Calculated properties

Within r2SCAN meta-GGA, PbCd₄Al₁₂S₂₁ [Fmm2] is found to have a heat of formation of -1.1 eV/atom. Within r2SCAN meta-GGA, Hf₄Ru₅Si [P4/mmm] is found to have a heat of formation of -0.8 eV/atom. Within r2SCAN meta-GGA, Hf13Mo3N16 [Pm-3m] is found to have a heat of formation of -1.6 eV/atom. La₂Pd₂Pb [P4/mbm] was studied in r2SCAN meta-GGA, where its heat of formation equals -0.9 eV/atom. Within HSE06 hybrid DFT, ordered Mg₀.₅Zn₀.₅S [Pna2₁] is found to have a heat of formation of -1.3 eV/atom. GaAlTe₃ [Cc] was studied in r2SCAN+rVV10, where its heat of formation equals -0.4 eV/atom. Ni₇PtSi₈ [P1̄] was studied in r2SCAN meta-GGA, where its heat of formation equals -0.5 eV/atom. Within r2SCAN+U+rVV10, CoMnO₄ [Pmc2₁] is found to have a heat of formation of -1.3 eV/atom. KLa₁₂BiSn₂O₂₄ [R3] was studied in r2SCAN meta-GGA, where its heat of formation equals -3.1 eV/atom. Within r2SCAN meta-GGA, LiSrCu [C2/m] is found to have a heat of formation of 0.0 eV/atom. As measured, AlP (F-43m) has a formation enthalpy of -166.5 kJ/mol (single crystal, 298 K). wurtzite aluminium phosphide was studied in r2SCAN+rVV10, where its heat of formation equals -0.7 eV/atom. Within r2SCAN meta-GGA, ScRhTe [P6₃mc] is found to have a heat of formation of -1.0 eV/atom.